Crystal; Symmetry; System; Functional; Remark; Result; experimental value
PbZrSn2O8; Cmm2; -; TPSS; doubtful: it includes the strain energy of another functional's geometry; energy of mixing from PbSn3O8 and PbZr3O8 in the Cmmm structure 9.711 meV/atom; -
thortveitite-type indium germanate; No. 12; (1 1 0) facet, 15.7 Å thin film; PBEsol; -; ionization potential 7.4 eV; -
orthorhombic Al₃AsSb₂; No. 44; neutral Sb-on-As antisite, 30-atom simulation cell, with respect to the elemental phases; LDA; -; defect formation energy 0.6 eV; -
hexagonal niobium dioxide (NbO₂); No. 194; nanosheet, 1 monolayer; PBE+D3(BJ); -; cleavage energy 0.5 J/m²; -
hcp Y; P63/mmc; (10-10) surface, 6.2 Å film; PBE; -; calculated band gap 0.0 eV; bulk Y (α, P63/mmc): band gap 0 eV (a metal, no gap)
hexagonal W₂TaN₃; No. 187; (11-20) facet, 7.3 Å thin film; PBE; -; density of states within about 0.2 eV of the Fermi level 0.451 states/eV per atom; -
FeB-type hafnium monosilicide; -; (1 0 0) facet, 6.8 Å thin film; WC; -; work function 2.9 eV; -
rhombohedral indium fluoride (InF₃); No. 167; Sn substitutional on In, 25% Sn-doped; LDA; doubtful: it relaxed to a cell whose proportions differ from the given one's by over 8%; "calculated widest gap near the Fermi level 2.923 eV; calculated gap between filled and empty levels 0.000 eV"; undoped InF3 (R-3c): band gap 8.2 eV
tetragonal HfSi₅N₈; No. 82; neutral Si vacancy defect (site 2 of 2), supercell of 28 atoms; TPSS; doubtful: the cell, or its vacuum, may be too small for this result; "net spin moment of the cell 2 μB; largest spin moment on one atom 0.463 μB"; -
rhombohedral TiSi₄C₅; No. 160; neutral interstitial C, 40-atom simulation cell, with respect to the elemental phases; LDA; doubtful: it includes the strain energy of another functional's geometry; defect formation energy 1.4 eV; -
Pd; Fm-3m; (111) surface, 9.0 Å film; MEAM (force field); -; surface energy 1.4 J/m²; Pd (fcc, Fm-3m): mean surface energy 2.1 J/m²
W3MoSTe7; Pm; -; SevenNet-0 (machine-learned potential); doubtful: it includes the strain energy of another functional's geometry; energy of formation -0.2 eV per atom; -
bcc Fe; Im-3m; -; WC; -; "density of states within about 0.4 eV of the Fermi level 0.943 states/eV per atom; spin polarisation near the Fermi level 34.82 %; largest spin moment on one atom 2.088 μB"; ordered moment 2.22 μB (bcc, for Fe, polarised neutron diffraction)
CdO; F-43m; (110) surface, 10.8 Å film; PBE+D3; -; ionization potential 5.7 eV; -
orthorhombic PdLi₂O₂; No. 71; (0 1 0) facet, 3.8 Å thin film; PBEsol; -; ionization potential 3.8 eV; -
Bi₆SeS₂Te₆; -; nanosheet; MACE-MPA-0 (machine-learned potential); doubtful: the cell and its end members may not have kept one structure; energy of mixing from Bi2SeTe2 and Bi2STe2 as such sheets 2.475 meV/atom; -
rhombohedral Ge₁₃Si; No. 160; neutral Ge vacancy defect (site 4 of 13), supercell of 42 atoms; PBEsol; -; calculated gap between filled and empty levels 0.000 eV; -
monoclinic CdPbI₄; No. 10; -; LDA (VWN); -; mean electron mass 0.49 electron masses; -
SnSTe; P3m1; sheet, 3 layers; r²SCAN+D3(BJ); -; density of states within about 0.2 eV of the Fermi level 0.238 states/eV per atom; -
tetragonal WMoO₆; No. 99; -; r2SCAN; doubtful: the cell and its end members may not have kept one structure; energy of mixing from WO3 and MoO3 in the P4/nmm structure 2.935 meV/atom; -
soluble anhydrite (calcium sulfate); No. 180; neutral Ca vacancy defect, 36-atom simulation cell, with respect to the elemental phases; PBEsol; -; defect formation energy 11.3 eV; -
MoFe2B4; -; (001) film, about 12 Å thick; PBEsol; -; work function 4.7 eV; -
monoclinic SnTi₅N₆; No. 12; neutral Sn-on-Ti antisite (site 2 of 3), 24-atom simulation cell, with respect to the elemental phases; r2SCAN; -; defect formation energy 6.9 eV; -
orthorhombic AlSc₃N₄; No. 65; S substitutional on N (next to 1 Al and 5 Sc), site fraction 1/16; SevenNet-l3i5 (machine-learned potential); -; substitution energy 1.2 eV; -